CCHCHCHC* → CHCHC* + CHC* on Si-terminated NiSi₂(111) / rev-vdW-DF2 (remark: not checked against measurements; the surface itself rearranges) / reaction energy (each species adsorbed separately): 0.43 eV
elementary step AlF₂* → AlF* + F* at the Al/Rh-terminated (110) surface of RhAl / rev-vdW-DF2 (remark: this method puts whole depositions too far uphill) / reaction energy (each species adsorbed separately): 0.68 eV
H-transfer step from adsorbed NH₃ to the Rh(111) surface, NH₃* → NH₂* + H* / r2SCAN+rVV10//rev-vdW-DF2 (remark: not checked against measurements; the slab's lower magnetic state isn't used) / reaction energy (each species adsorbed separately): 0.05 eV
clean Ru(0001), reaction Hf(NEtMe)4 → Hf(NEtMe)3* + NEtMe* (Hf(NEtMe)4 = tetrakis(ethylmethylamido)hafnium), 1.01 nm² supercell / RPBE//r2SCAN+rVV10 (remark: not checked against measurements) / reaction energy (from the separated reactants to the adsorbed products): 1.78 eV
amorphous Al₂O₃ with 7.2 OH/nm², reaction [C2H5O]* + Mo(PhEt)2 → [C2H5O]Mo(PhEt)* + PhEt (Mo(PhEt)2 = bis(ethylbenzene)molybdenum) at a full inhibitor layer of ethanol (bound by EtOH + OH* → C2H5O* + H2O; 5.4 per nm²), 1.11 nm² supercell / r2SCAN+rVV10 (remark: not checked against measurements; one patch of a glass that a learned potential made; the separated products may be too high; the slab has a lower form) / reaction energy (from the separated reactants to the separated products): 2.13 eV
splitting of chemisorbed SiBrCl into adsorbed SiBr and a chlorine adatom on Si-terminated C54-type TiSi₂(111) / rev-vdW-DF2 (remark: not checked against measurements) / reaction energy (each species adsorbed separately): 0.10 eV
the reaction CH3NH2* → CH2NH2* + H* on Al/Co-terminated CoAl(110) / optB88-vdW//rev-vdW-DF2 (remark: not checked against measurements) / reaction energy (each species adsorbed separately): -0.07 eV
amorphous SiO2 with 4.1 OH per nm², carrying the product of O-H* + Ru(PhEt)(Et-chd) → O-Ru(PhEt)(Et-chd·H)*, reaction Ru(PhEt)(Et-chd·H)* + H2 → Ru(Et-chd·H)(H2)* + PhEt, 1.45 nm² cell / r2SCAN+rVV10 (remark: not checked against measurements; one patch of a glass that a learned potential made; the precursor's own reaction is doubtful; the slab has a lower form) / reaction energy (from the separated reactants to the separated products): 1.36 eV
otherwise Cl-covered Si(001)-2×1 with rebonded SB steps, reaction Br* + H* → HBr(g) (recombinative desorption) at two neighbouring rebonded atoms at a step's foot (Si-Br and Ge-H), 4.73 nm² cell / HSE06-D3(BJ)//r2SCAN+rVV10 with a ωB97M-V cluster correction (remark: not checked against measurements) / reaction energy (to the adsorbed products, before desorption): 2.35 eV
SiH₃SiH₂SiH₂* → SiH₃SiH₂* + SiH₂* on Si-terminated TaSi₂(10-12) / RPBE//rev-vdW-DF2 (remark: not checked against measurements) / reaction energy (each species adsorbed separately): -0.49 eV
the reaction Al(C2H5)3F* + TiF3* → Al(C2H5)2F* + Ti(C2H5)F3* on Al-terminated Al3Ti(110) / rev-vdW-DF2 (remark: this method puts whole depositions too far uphill) / reaction energy (each species adsorbed separately): -0.82 eV
CH₃C(C)O(ads) → CH₃CC(ads) + O(ads) on Al-terminated RuAl(100) / optB88-vdW//rev-vdW-DF2 (remark: not checked against measurements) / reaction energy (each species adsorbed separately): 0.21 eV
amorphous HfO₂ with 6.7 OH/nm², reaction [C6H6N]* + HfI4 → I* + [C6H6N]HfI3 at a full inhibitor layer of aniline (bound by aniline + OH* → C6H6N* + H2O; 4.2 per nm²), 1.19 nm² supercell / optB88-vdW//r2SCAN+rVV10 (remark: not checked against measurements; one patch of a glass that a learned potential made) / reaction energy (from the separated reactants to the adsorbed products): -0.51 eV / reaction energy (from the separated reactants to the separated products): 0.50 eV
cyclopentadienyl formation via cyclo[CH(SiCl)CHCHCHCH]* → C5H5* + SiCl* on MnP-type RhSi(011) with Si termination (lattice constants b < a < c) / optB88-vdW//rev-vdW-DF2 (remark: not checked against measurements) / reaction energy (each species adsorbed separately): 0.44 eV
breakup of surface-bound P2 into 2 adsorbed P on CoSi₂(111) terminated by Si / optB88-vdW//rev-vdW-DF2 (remark: not checked against measurements) / reaction energy (each species adsorbed separately): 0.20 eV
mono-H-terminated Si(111), one H per top-layer Si, etch step (*Si)3SiCl + Cl2(g) → (*Si)2SiCl2 + *SiCl (Cl2 breaking the Si-Si back bond), 1.15 nm² surface cell / HSE06-D3(BJ)//r2SCAN+rVV10 with a ωB97M-V cluster correction (remark: not checked against measurements; a ligand bridges two atoms, which the equation doesn't show; other bonds change too) / reaction energy (from the separated reactants to the product): -0.41 eV
clean Cu(111), reaction HfCp(NMe2)3 → Hf(NMe2)3* + C5H5* (HfCp(NMe2)3 = (cyclopentadienyl)tris(dimethylamido)hafnium), 0.88 nm² supercell / optB88-vdW//r2SCAN+rVV10 (remark: not checked against measurements) / reaction energy (from the separated reactants to the adsorbed products, with the surface annealed): -1.39 eV
OH-terminated wz-CoO(0001), 5.7 bridge-bonded OH per nm², a model for cobalt's native oxide, reaction O-H* + Ru(tmm)(CO)3 → O-Ru(CO)3(tmm·H)* (Ru(tmm)(CO)3 = tricarbonyl(trimethylenemethane)ruthenium) at a full inhibitor layer of acetylacetone (enol) (bound by Hacac + OH* → C5H7O2* + H2O; 2.8 per nm²), less one molecule per cell,, 1.40 nm² supercell / HSE06-D3(BJ)//r2SCAN+rVV10 (remark: not checked against measurements; other bonds change too) / reaction energy (from the separated reactants to the adsorbed products): -0.43 eV
elementary step *Hf(NH₂)I₄ → *Hf(HI)(NH)I₃ on the Hf/N-terminated (100) surface of HfN / optB88-vdW//rev-vdW-DF2 (remark: this method puts whole depositions too far uphill; the program warned about an electronic state) / reaction energy (each species adsorbed separately): 1.41 eV
amorphous Si₃₀B₈O₇₂ (borosilicate glass, 4 B : 15 Si), reaction B-O + NH3 → B-NH2 + H-O of one molecule with one B-O bond, a single 1.37 Å bond, picked for its low product energy, between the attacked B (bound to 3 O) and the leaving O (bound to 2 B, bond angle 130°) / r2SCAN on r2SCAN+rVV10 geometries (remark: the same calculation in r2SCAN+rVV10 missed its lab check on reaction energies; the glass is a bond-switching model) / reaction energy (from the free gas and the empty glass, negative if favourable): -0.47 eV
SiI₂(ads) → SiI(ads) + I(ads) on Si-terminated Mo₃Si(110) / RPBE//rev-vdW-DF2 (remark: not checked against measurements) / reaction energy (each species adsorbed separately): -0.31 eV
CH₃NCH* decomposition to CH₃NC* + H* over Mo/N-terminated β-Mo₂N(001) / rev-vdW-DF2 (remark: not checked against measurements) / reaction energy (each species adsorbed separately): 0.00 eV
reaction Ni(cyclo[CCHCHCHCH])(Cp)* → Ni(Cp)* + cyclo[CCHCHCHCH]* on Ni-terminated δ-Ni2Si(100) (axes b < a < c) / optB88-vdW//rev-vdW-DF2 (remark: this method puts whole depositions too far uphill) / reaction energy (each species adsorbed separately): 0.47 eV
the reaction CH3NCH* → CH3NC* + H* on Mo(321) / r2SCAN+rVV10//rev-vdW-DF2 (remark: not checked against measurements) / reaction energy (each species adsorbed separately): -0.47 eV